## fluorinated m-HfO2(-111) slab with F coverage of 18.3 nm⁻², one impact of a neutral 50 eV Ar atom, perpendicular impact 0.1 Å from the topmost atom (F), trajectory 0.08 Å from F at +1.8 Å relative to the top and 0.69 Å from Hf at the top, substrate T = 0 K, depth referenced to the highest host atom, negative values above it
r2SCAN molecular dynamics results
remark: one trajectory, not a mean
projectile nearest-neighbour distance after 63.2 fs: 2.72 angstrom
projectile nearest-neighbour distance after 104.9 fs: 2.93 angstrom
projectile nearest-neighbour distance after 145.1 fs: 3.23 angstrom
projectile nearest-neighbour distance after 187.1 fs: 3.54 angstrom